Computed values

SrV2O6 in C2/m, +1.6% biaxial strain in the (010) plane by PBEsol -> strain-induced change in total energy 2.060 meV per atom, average of the two in-plane principal stresses (tension taken as positive) 1.435 GPa